Within LDA, Ge3Si2C [P3m1] is found to have a formation energy of 0.36 eV/atom.
MgRuCuSi [F-43m] was studied in PBEsol, where its formation energy equals -0.17 eV/atom.
Ga4Se3S5 [P1] was studied in PBEsol, where its formation energy equals -0.45 eV/atom.
TiNbMo2O6 [R3] was studied in PBEsol (remark: doubtful), where its formation energy equals -2.16 eV/atom.
BaGeAs [P-6m2] was studied in PBEsol, where its formation energy equals -0.68 eV/atom.
Within PET-OMat-S (machine-learned potential), ordered Nb4Mo0.5W0.5 [P-1] is found to have a formation energy of -0.02 eV/atom.
C-type Lu2Si2O7 was studied in HSE06 (remark: doubtful: it includes the strain energy of another functional's geometry), where its formation energy equals -3.40 eV/atom.
Within optB86b-vdW, ScNaS2 [R-3m] is found to have a formation energy of -1.64 eV/atom.
Measurements on MnSn2 (tetragonal, I4/mcm) find a formation enthalpy of -0.0947 eV/atom (298 K). Within r2SCAN, MnSn2 [Pnnm] (remark: not the ground state; doubtful: it includes the strain energy of another functional's geometry) is found to have a formation energy of 0.15 eV/atom.
Within PBEsol+D3(BJ), LiZnAs [P63mc] is found to have a formation energy of -0.50 eV/atom.
BaPbSe2 [P63/mmc] was studied in MACE-MPA-0 (machine-learned potential), where its formation energy equals -1.27 eV/atom.
Sr2MgGa7 [C222] was studied in r2SCAN, where its formation energy equals -0.47 eV/atom.
Within HSE06, LaTlO3 [P63/mmc] is found to have a formation energy of -2.10 eV/atom.
Within rev-vdW-DF2, HfSi3C4 [R3m] (remark: doubtful: it includes the strain energy of another functional's geometry) is found to have a formation energy of -0.19 eV/atom.
MgNi4Sb [F-43m] was studied in r²SCAN+rVV10, where its formation energy equals -0.07 eV/atom.
Within PBEsol, Zn3CdSSeTe2 [Cm] is found to have a formation energy of -0.51 eV/atom.